Computed values

crystal & symmetry & system & method & remark & density of states within about 0.2 eV of the Fermi energy [states/eV per atom] \\
\hline
SrCaCd$_2$O$_4$ & P4/mmm & - & DFT-PBE & - & 0.096 \\
ZrSiSe$_4$ & P-4m2 & at 1 GPa & DFT-PBE & - & 0.172 \\
PbSiGe$_2$ & P3m1 & - & DFT-PBE & - & 0.182 \\
ThBi2 & P4/nmm & at 1 GPa & DFT-PBEsol & doubtful & 0.407 \\
AlB2-type hafnium diboride & P6/mmm & +2.4% biaxial strain in the (0001) plane & LDA (VWN)+SOC & - & 0.108 \\
RuCoNiGe$_6$ & P3m1 & - & DFT-PBE & - & 0.434 \\
TiCoAl$_4$ & R-3m & - & DFT-PBE & - & 0.808 \\
Ag$_2$CuSn & P3m1 & at 7.5 GPa & DFT-r2SCAN & - & 0.316 \\